{"compound": "Ca2VO4Cl", "space_group": "Pbcm", "system": "oxygen on the chlorine site, defect formation energy minimized over growth conditions", "method": "r2SCAN with HSE06 band edges", "formation energy E_f of the defect with charge +2 for a Fermi level at the top of the valence band [eV]": 0.12, "formation energy E_f of the defect with charge +1 for a Fermi level at the top of the valence band [eV]": 0.24, "formation energy E_f of the defect with charge 0 for a Fermi level at the top of the valence band [eV]": 1.66, "formation energy E_f of the defect with charge -1 for a Fermi level at the top of the valence band [eV]": 4.24}
{"compound": "ZnRhF5", "space_group": "C2/c", "system": "small hole polaron", "method": "r2SCAN", "energy gain upon self-trapping [eV]": 0.76, "level energy relative to the VBM (E − E_VBM) [eV]": 1.66, "lattice deformation energy [eV]": 0.90, "hopping barrier [eV]": 0.28}
{"compound": "bixbyite In2O3", "system": "complex of a nitrogen atom occupying an oxygen lattice site and a hydrogen interstitial", "method": "HSE06", "(3+/0) CTL above the VBM [eV]": 1.09, "(3+/0) CTL below the CBM [eV]": 1.52}
{"compound": "Gd4Zr3O12", "space_group": "P-1", "system": "(111) face, terminated by O over O and O", "method": "r2SCAN", "on-site magnetic moment μ of the outermost Gd atoms [μ_B]": 6.85}
{"compound": "GeSi15", "space_group": "P-1", "system": "(113) surface, ending in GeSi15 over GeSi15", "method": "r2SCAN", "energy of occupied surface states above the valence band maximum [eV]": 0.13, "energy of the lowest unoccupied surface state below the CBM [eV]": 0.27, "isotropic part of the surface stress tensor (positive for tension) [N/m]": 1.6}
{"compound": "NiAs-type AlP", "space_group": "P63/mmc", "system": "(10-10) surface, ending in half a plane of Al over P", "method": "r2SCAN", "electron work function [eV]": 4.47}
{"compound": "Bi3O2S3", "space_group": "I4/mmm", "system": "chlorine atom occupying an oxygen lattice site", "method": "r2SCAN+rVV10 with HSE06 band edges", "remark": "further charges may be stable", "(+/0) CTL above the VBM [eV]": 0.84, "(+/0) CTL below the CBM [eV]": 0.00}
{"compound": "C8H6CaO5", "space_group": "P2_1/c", "method": "HSE06", "computed monolayer bandgap Eg [eV]": 5.00}